Calculations on Ca8N2P2TeSe in Amm2 with r2SCAN+D4 (remark: doubtful: it includes the strain energy of another functional's geometry) yield a ΔE$_{mix}$ vs. Cmcm Ca$_4$NPTe and Cmcm Ca$_4$NPSe of 2.707 meV per atom.